Within HLE17, Zr2HfGeO8 (space group P-1) (2 + 2 superlattice) is found to have a threshold energy for strong absorption (10 per micrometer) of 4.624 eV, a reflectance at 589 nm of 13.99 %, a refractive index at 589 nm of 2.195, a 589 nm extinction coefficient of 0.000, a refractive index at 193 nm of 2.675 and a 193 nm extinction coefficient of 0.978.